First-principles data

Compound, Symmetry, Method, Result, lab value
Gd2 Re3 Ru1, P6₃/mmc, DFT-r2SCAN, ΔHf -0.17 eV per atom, -
Tl₂CO₃·H₂O, Cm, DFT-r2SCAN, ρ 6.10 g/cm3; cohesive energy 4.20 eV per atom, -
Cr1 N2 Si1, I4̄2d, r²SCAN+rVV10, largest site-resolved magnetic moment 2.81 μB; saturation magnetisation μ_0M_s 0.00 T, -
Ta3Os, Pm-3n, DFT-r2SCAN, calculated band-gap energy 0.00 eV, -
sodium chromite (NaCrO₂), R3m, r²SCAN+U, ρ 4.31 g/cm3; formation energy ΔEcp relative to the most competing phases 44 meV/atom, -
α-gallia, -, DFT-HSE06, magnetic moment 0.00 μB per atom, -
Co1 Fe1 H2 O4, Pmc2₁, r²SCAN+U+rVV10, largest site-resolved magnetic moment 3.96 μB; saturation magnetisation μ_0M_s 0.00 T; FM stabilisation energy against the most favourable competing order -89 meV per magnetic atom, -
CeNi5, P6/mmm, DFT-PBE, ρ 8.70 g/cm3; formation energy ΔEcp relative to the most competing phases -41 meV/atom; cohesive energy 5.04 eV per atom; N(EF) 0.96 per eV per atom, "density 8.75 g/cm³ (CaCu5 type, X-ray density from lattice constants)"
Bi1 Mn1 Nb1 O6, P312, DFT-r2SCAN, largest site-resolved magnetic moment 2.50 μB; saturation magnetisation μ_0M_s 0.00 T; FM stabilisation energy against the most favourable competing order -3 meV per magnetic atom, -
RbSnI3, Pm-3m, DFT-r2SCAN, magnetic moment 0.00 μB per atom, -
NiAs-type VP, P63/mmc, DFT-r2SCAN, G 111 GPa; Young's modulus E 255 GPa, -
trirutile Li₂CrF₆, P4₂/mnm, DFT-PBE, ΔHf -2.73 eV per atom, -
B1 Ir3 Rh3 Y2, R3m, DFT-r2SCAN, incompressibility 213 GPa, -
B4 Mo1 V2, Immm, DFT-r2SCAN, mean atomic volume 8.8 Å³ per atom, -
cesium hydride (CsH), Pm3̄m, G0W0 from HSE06, minimum direct G0W0 band gap (HSE06 starting point) 5.14 eV; minimum direct gap minus fundamental gap (G0W0 on HSE06) 0.00 eV, CsH (Fm-3m): band gap 4.4 eV (at zero pressure)
Hf4 Lu3 Nb3 O20, C2/c, r²SCANh, mean atomic volume 11.5 Å³ per atom, -